Computed values

## tetragonal (P42/nmc) Hf0.5Zr0.5O2 with Al on 6.25% of the cation sites and Ta on 6.25% of the cation sites, stress-free, one quasi-random Hf14Zr14Al2Ta2O64 cell
r²SCAN+rVV10 results
remark: not checked against measurements; the tetragonal cell is distorted, and is tetragonal only on average
calculated band gap Eg (counting any defect levels): 4.30 eV

## antipolar orthorhombic Hf₀.₅Zr₀.₅O₂ (Pbca) with 6.25 cat.% Gd, 6.25 cat.% Sc and charge-compensating oxygen vacancies (3.12% of O sites), relaxed lattice parameters and positions (zero stress), one Hf₁₄Zr₁₄Gd₂Sc₂O₆₂ SQS, no configurational averaging
HSE06 on r²SCAN+rVV10 geometries results
remark: not checked against measurements; 4f levels left out
calculated band gap Eg (counting any defect levels): 5.31 eV

## HfO₂:Ta,N (Pbcn, Ta cation fraction 6.25%, N anion fraction 3.12%), relaxed lattice parameters and positions (zero stress), one Hf₃₀Ta₂O₆₂N₂ SQS, no configurational averaging
HSE06 on r²SCAN+rVV10 geometries results
remark: not checked against measurements
calculated band gap Eg (counting any defect levels): 5.20 eV

## wurtzite AlN with B on 25% of the cation sites, with the dopants confined to every second basal plane, stress-free, Al36B12N48 cell
HSE06 results
remark: this method missed its lab check
calculated band gap Eg (counting any defect levels): 4.73 eV

## wurtzite AlN with Mg on 25% of the cation sites and Ta on 12.5% of the cation sites, (0001) film at -1% biaxial strain, one quasi-random Al30Mg12Ta6N48 cell
HSE06 on r²SCAN+rVV10 geometries results
remark: this method missed its lab check
calculated band gap Eg (counting any defect levels): 2.71 eV

## sub-stoichiometric tetragonal HfO₂ (P42/nmc) with 6.25% uncompensated vacancies on O sites, fully relaxed Hf₃₂O₆₀ supercell
HSE06 results
remark: not checked against measurements; the tetragonal cell is distorted, and is tetragonal only on average
calculated band gap Eg (counting any defect levels): 1.37 eV

## superlattice of alternating rutile TiO₂ and SiO₂ layers in the (110) orientation, 2 and 1 cation planes in turn, stress-free, space group Cmmm
LDA results
remark: not checked against measurements; functionals give different space groups
calculated band gap Eg: 1.43 eV

## antiparallel bilayer of boron phosphide on WS2 in AbA Ba stacking, stacking written from the bottom layer up, anion sites capitalized, lattice mismatch fully accommodated by strain
rev-vdW-DF2 results
remark: not checked against measurements
calculated band gap Eg: 0.94 eV

## monoclinic (P21/c) HfO2 with Al on 12.5% of the cation sites and compensating vacancies on 3.12% of the O sites, with the dopants clustered on neighbouring sites, fully relaxed Hf₂₈Al₄O₆₂ supercell
HSE06 results
remark: not checked against measurements
calculated band gap Eg (counting any defect levels): 5.48 eV

## layered hexagonal GaN doped with 4.17 cat% Gd, held flat, relaxed lattice parameters and positions (zero stress), one Ga₄₆Gd₂N₄₈ SQS, no configurational averaging
r2SCAN results
remark: the same calculation in HSE06 missed its lab check; 4f levels left out
calculated band gap Eg (counting any defect levels): 1.77 eV

## α-PbO₂-type polymorph of TiO₂ with 2 substitutional Ce (Ti site) per 8 TiO₂ units, one quasi-random cell, stress-free, space group Pc
HSE06 on r²SCAN+rVV10 geometries results
remark: not checked against measurements; the α-PbO2-type cell is partly reconstructed; the α-PbO2-type cell's phonons weren't tested
calculated band gap Eg: 3.68 eV

## polar Pca2₁ orthorhombic HfO₂, (011)-oriented film, +2% biaxial strain
HSE06 on r²SCAN+rVV10 geometries results
remark: not checked against measurements
calculated band gap Eg: 6.11 eV

## Mg and Ta co-doped wurtzite GaN (16.7% and 8.33% of cation sites, respectively), relaxed lattice parameters and positions (zero stress), one Ga₃₆Mg₈Ta₄N₄₈ SQS, no configurational averaging
LDA results
remark: the same calculation in HSE06 missed its lab check
calculated band gap Eg (counting any defect levels): 1.83 eV

## hexagonal wurtzite GaN with a cation-site Zn fraction of 4.17% and an anion-site O fraction of 4.17%, relaxed lattice parameters and positions (zero stress), one Ga₄₆Zn₂N₄₆O₂ SQS, no configurational averaging
PBEsol results
remark: the same calculation in HSE06 missed its lab check
calculated band gap Eg (counting any defect levels): 1.74 eV

## Zn and Si co-doped wurtzite GaN (25% and 25% of cation sites, respectively), stress-free, one Ga₂₄Zn₁₂Si₁₂N₄₈ SQS, most favourable unconstrained ferroelectric reversal path identified in a cell of 48 f.u.
HSE06 on r²SCAN+rVV10 geometries results
calculated band gap Eg (at the transition state): 2.62 eV

## Ruddlesden-Popper Sr₂TiO₄ with Sr-site Ba substitution (x = 1/4 per formula unit), fully relaxed, space group P4mm
DD-PBE0 on r²SCAN+rVV10 geometries results
remark: not checked against measurements
calculated band gap Eg: 3.77 eV

## Sc+Ta co-substituted HfO₂ with the tetragonal P42/nmc structure (cation-site fractions: 3.12% Sc, 3.12% Ta), relaxed lattice parameters and positions (zero stress), one Hf₃₀ScTaO₆₄ SQS, no configurational averaging
HSE06 on r²SCAN+rVV10 geometries results
remark: not checked against measurements
calculated band gap Eg (counting any defect levels): 5.64 eV

## Gd-doped zinc-blende Al₀.₇₅Sc₀.₂₅N (4.17% of cations replaced), relaxed lattice parameters and positions (zero stress), one Al₃₄Sc₁₂Gd₂N₄₈ SQS, no configurational averaging
PBEsol results
remark: the same calculation in HSE06 missed its lab check; 4f levels left out
calculated band gap Eg (counting any defect levels): 2.66 eV

## layered hexagonal (held flat) AlN with Sc on 50% of the cation sites, with the dopants filling whole columns along c, stress-free, Al24Sc24N48 cell
HSE06 on r²SCAN+rVV10 geometries results
remark: this method missed its lab check
calculated band gap Eg (counting any defect levels): 2.07 eV

## (B, H) co-doped anatase TiO₂ (1 B_Ti + 1 H_i in 8 f.u.), minimum-energy configuration among those examined, symmetry P1, at zero applied stress
HSE06 on r²SCAN+rVV10 geometries results
remark: not checked against measurements
calculated band gap Eg: 3.63 eV

## orthorhombic antipolar HfO₂ (space group No. 61, Pbca) containing uncompensated oxygen vacancies on 3.12% of the O sublattice, clamping: polar-phase (111) plane at -2% biaxial strain, orientation: lowest in energy for this phase, cell: Hf₃₂O₆₂
r2SCAN results
remark: not checked against measurements
calculated band gap Eg (counting any defect levels): 1.72 eV

## layered hexagonal AlN doped with 33.3 cat% Sc, held flat, +2% biaxial strain relative to the wurtzite phase's (0001) plane, one Al₃₂Sc₁₆N₄₈ SQS cell
LDA results
remark: the same calculation in HSE06 missed its lab check
calculated band gap Eg (counting any defect levels): 1.28 eV

## Al–Ce co-doped polar o-phase ZrO₂ (Pca2_1) with Al on 6.25% and Ce on 3.12% of cation sites, compensated by vacancies on 1.56% of O sites, zero pressure, single Zr₂₉Al₂CeO₆₃ SQS realization, uniform (no nucleation or domain walls) switching via Pbcm with through-plane O displacement past the cations
HSE06 on r²SCAN+rVV10 geometries results
calculated band gap Eg (at the transition state): 3.57 eV

## wurtzite MgO with 1 Be for Mg in 16 formula units, stress-free, space group Pm
HSE06 on r²SCAN+rVV10 geometries results
remark: not checked against measurements; the wurtzite cell's phonons weren't tested
calculated band gap Eg: 5.01 eV

## layered hexagonal (held flat) GaN with Sc on 41.7% of the cation sites, with the dopants confined to every second basal plane, stress-free, Ga28Sc20N48 cell
HSE06 on r²SCAN+rVV10 geometries results
remark: this method missed its lab check
calculated band gap Eg (counting any defect levels): 1.84 eV

## monoclinic ZrO₂, space group P21/c, doped with indium (6.25% of cation sites) and containing 1.56% compensating oxygen vacancies, in-plane cell vectors of the polar phase's (111) plane scaled by +2% biaxial strain, own orientation of lowest energy, one special quasi-random Zr₃₀In₂O₆₃ cell
HSE06 on r²SCAN+rVV10 geometries results
remark: not checked against measurements
calculated band gap Eg (counting any defect levels): 4.80 eV

## antiparallel bilayer of PtS2 on H-MoTe2 in AbA CbA stacking, stacking written from the bottom layer up, anion sites capitalized, lattice mismatch fully accommodated by strain
HSE06 on r²SCAN+rVV10 geometries results
remark: not checked against measurements
calculated band gap Eg: 1.05 eV

## polar o-Hf₀.₂₅Zr₀.₇₅O₂ with 3.12% of the cations replaced by Ce, zero pressure, single Zr₂₄Hf₇CeO₆₄ SQS realization, uniform (no nucleation or domain walls) switching via Pbcm with through-plane O displacement past the cations
HSE06 on r²SCAN+rVV10 geometries results
calculated band gap Eg (at the transition state): 4.01 eV

## rutile-type TiO₂, (100) film at +2% biaxial strain, space group Pnn2
DD-PBE0 on r²SCAN+rVV10 geometries results
remark: not checked against measurements
calculated band gap Eg: 3.03 eV

## layered hexagonal GaN doped with 41.7 cat% Er, held flat, relaxed lattice parameters and positions (zero stress), one Ga₂₈Er₂₀N₄₈ SQS, no configurational averaging
r²SCAN+rVV10 results
remark: the same calculation in HSE06 missed its lab check; 4f levels left out
calculated band gap Eg (counting any defect levels): 1.53 eV

## vacancy-compensated Mg-doped ZrO₂ in the antipolar Pbca structure, 3.12% Mg on cation sites, 1.56% V_O on O sites, in-plane cell vectors of the polar phase's (111) plane scaled by +3% biaxial strain, own orientation of lowest energy, one special quasi-random Zr₃₁MgO₆₃ cell
HSE06 on r²SCAN+rVV10 geometries results
remark: not checked against measurements
calculated band gap Eg (counting any defect levels): 5.12 eV

## layered hexagonal Al₀.₆₇Sc₀.₃₃N doped with 12.5 cat% B, held flat, relaxed lattice parameters and positions (zero stress), one Al₂₆Sc₁₆B₆N₄₈ SQS, no configurational averaging
HSE06 on r²SCAN+rVV10 geometries results
remark: this method missed its lab check
calculated band gap Eg (counting any defect levels): 2.79 eV